Calculated properties

r²SCAN gives Al8Pd4La (space group I4/mmm, tetragonal) a quadrupole coupling size (Pd) of 90.2 MHz and a highest NQR line (Pd) of 26.3 MHz.
r²SCAN+rVV10 predicts that Sr3S2I2 (space group C2/m, monoclinic) has a quadrupole coupling size (I) of 136 MHz and a highest NQR line (I) of 36.2 MHz.